Calculated properties

Compound & Case & Theory & Remark & Fragmentation energy at 0 K [eV] \\
\hline
gas-phase dissociation VCl3(NHMe)⁻ → VCl2(NHMe)⁻ + Cl & - & ωB97M-V//ωB97X-D3(BJ) & not checked against measurements & 4.43 \\
the gas-phase dissociation ClF2⁺ → ClF⁺ + F & - & ωB97M-V//ωB97X-D3(BJ) & not checked against measurements & 2.55 \\
anion dissociation (W(O)H2⁻ → WH2 + O⁻, gas phase) & - & ωB97M-V//ωB97X-D3(BJ) & not checked against measurements; a ground state's spin is unsure & 7.39 \\
NbO(NH$_{2}$)$_{2}$⁻(g) → Nb(NH$_{2}$)$_{2}$⁻(g) + O(g) & - & ωB97M-V//ωB97X-D3(BJ) & not checked against measurements & 7.90 \\
C$_{2}$Cl$_{4}$⁻(g) → CCl$_{2}$CCl⁻(g) + Cl(g) & parent molecule: tetrachloroethylene & ωB97M-V//ωB97X-D3(BJ) & not checked against measurements & 1.79 \\
Cl⁻ + PBr$_{2}$ dissociation channel of isolated PClBr$_{2}$⁻ & - & ωB97M-V//ωB97X-D3(BJ) & not checked against measurements & 1.25 \\
the gas-phase dissociation Se(tBu)Cl⁻ → Se(tBu) + Cl⁻ & - & ωB97M-V//ωB97X-D3(BJ) & not checked against measurements & 0.60 \\
ScH$_{2}$(OH)⁻(g) → ScH(OH)⁻(g) + H(g) & - & ωB97M-V//ωB97X-D3(BJ) & not checked against measurements & 3.01 \\
gas-phase dissociation Rh(dmae)⁻ → Rh + dmae⁻ & dmae: 2-dimethylaminoethoxo & ωB97M-V//ωB97X-D3(BJ) & not checked against measurements; a ground state's spin is unsure; an atom's spin-orbit lowering may be too small & 2.00 \\
gas-phase dissociation HfCl4(NMe3)⁻ → HfCl3(NMe3) + Cl⁻ & - & ωB97M-V//ωB97X-D3(BJ) & not checked against measurements & 2.23 \\
gas-phase dissociation SiMe(OMe)3⁺ → SiMe(OMe)2⁺ + OCH3 & - & ωB97M-V//ωB97X-D3(BJ) & not checked against measurements & 1.57 \\
reaction SiFBr$_{2}$I⁺(g) → SiFBr$_{2}$(g) + I⁺(g) & - & ωB97M-V//ωB97X-D3(BJ) & not checked against measurements & 3.53 \\
gas-phase dissociation Mg(NMe2)(OH)⁺ → Mg(NMe2) + OH⁺ & - & ωB97M-V//ωB97X-D3(BJ) & not checked against measurements; a structure keeps a stray imaginary mode & 10.35 \\
gas-phase dissociation RhCp(py)⁺ (rearranged) → RhCp⁺ + pyridine & py: pyridine & ωB97M-V//ωB97X-D3(BJ) & not checked against measurements & 2.23 \\
gas-phase dissociation Al(SiMe3)Cl2⁺ → AlCl2 + SiMe3⁺ & - & ωB97M-V//ωB97X-D3(BJ) & not checked against measurements & 0.64 \\
the gas-phase dissociation NiH(dmap)⁺ → Ni(dmap)⁺ + H & dmap: 1-dimethylamino-2-propoxo & ωB97M-V//ωB97X-D3(BJ) & not checked against measurements & 1.24 \\
the gas-phase dissociation GeCl2I2⁺ → GeClI2 + Cl⁺ & - & ωB97M-V//ωB97X-D3(BJ) & not checked against measurements & 6.98 \\
the gas-phase dissociation MoCl3(NH2)⁻ → MoCl3 + NH2⁻ & - & ωB97M-V//ωB97X-D3(BJ) & not checked against measurements & 4.85 \\
the gas-phase dissociation InMe(OMe)2⁻ → In(OMe)2⁻ + CH3 & - & ωB97M-V//ωB97X-D3(BJ) & not checked against measurements & 1.02 \\
gas-phase dissociation SiH2(SiMe3)⁺ → SiH2 + SiMe3⁺ & - & ωB97M-V//ωB97X-D3(BJ) & not checked against measurements & 1.57 \\
the gas-phase dissociation WFCl4⁺ → WFCl3⁺ + Cl & - & ωB97M-V//ωB97X-D3(BJ) & not checked against measurements & 2.44 \\
H⁻ + Ir(CO) dissociation channel of isolated IrH(CO)⁻ & - & ωB97M-V//ωB97X-D3(BJ) & not checked against measurements; includes a large, rough spin-orbit shift & 3.97 \\
gas-phase dissociation Ge(OEt)4⁺ → Ge(OEt)3⁺ + OEt & - & ωB97M-V//ωB97X-D3(BJ) & not checked against measurements; a structure keeps a stray imaginary mode & 1.50 \\
gas-phase dissociation AlMe2(OSiH3)⁺ → AlMe2⁺ + SiH3O & - & ωB97M-V//ωB97X-D3(BJ) & not checked against measurements & 2.75 \\
gas-phase dissociation MoCl3(NMe2)⁻ → MoCl2(NMe2)⁻ + Cl & - & ωB97M-V//ωB97X-D3(BJ) & not checked against measurements & 4.25 \\
gas-phase dissociation Si(NMe2)3(NEtMe)⁺ → Si(NMe2)2(NEtMe)⁺ + NMe2 & - & ωB97M-V//ωB97X-D3(BJ) & not checked against measurements & 1.82 \\
gas-phase dissociation WOCl4(SMe2)⁺ (in loosely held pieces) → WOCl4⁺ + Me2S & - & ωB97M-V//ωB97X-D3(BJ) & not checked against measurements; DFT may falsely share the charge between the ion's pieces & 2.31 \\
gas-phase dissociation Ru(OMe)3⁻ → Ru(OMe)2⁻ + OCH3 & - & ωB97M-V//ωB97X-D3(BJ) & not checked against measurements; a ground state's spin is unsure & 2.57 \\
gas-phase dissociation HfMe(NMe2)⁻ → HfMe⁻ + NMe2 & - & ωB97M-V//ωB97X-D3(BJ) & not checked against measurements; more diffuse functions might bind the anion more & 4.05 \\
gas-phase dissociation SnMeEt⁺ → SnEt⁺ + CH3 & - & ωB97M-V//ωB97X-D3(BJ) & not checked against measurements & 1.54 \\
H⁻ + MgCl dissociation channel of isolated MgHCl⁻ & - & ωB97M-V//ωB97X-D3(BJ) & not checked against measurements & 2.69 \\
the gas-phase dissociation Co(PF3)2⁺ → Co(PF3) + PF3⁺ & - & ωB97M-V//ωB97X-D3(BJ) & not checked against measurements; the double hybrid and the other functionals disagree; spin-contaminated & 6.25 \\